Within r²SCAN, La₄CoRh (#12) is found to have a La 5d electron count per atom (filled states) of 2.2, an occupied La 5d band center relative to the Fermi level of -1.63 eV, a La 4f electron count per atom (filled states) of 0.2, an occupied La 4f band center relative to the Fermi level of -1.69 eV, a Co 3d electron count per atom (filled states) of 8.0 and an occupied Co 3d band center relative to the Fermi level of -1.59 eV.